Computed values

## MnAlB [No. 12]
AM05 results
near-Fermi-level density of states (DOS, window half-width ≈ 0.4 eV): 0.354 states/eV per atom

## Zr$_{3}$CuAuIn [No. 51], superlattice period 2 + 2
BEEF-vdW results
near-Fermi-level density of states (DOS, window half-width ≈ 0.4 eV): 0.955 states/eV per atom